DFT results

Task: estimate the r²SCAN+U result for Lu4HfMo3O14 [R-3].
Answer: bulk modulus 198 GPa

Task: estimate the r²SCAN result for Ca4AcIr [I4/m].
Answer: bulk modulus 22 GPa

Task: estimate the r²SCAN result for ZnB2S4 [I-4, no. 82].
Answer: bulk modulus 88 GPa

Task: estimate the r²SCAN result for K2SnNb3O8F [Cm, no. 8].
Answer: bulk modulus 156 GPa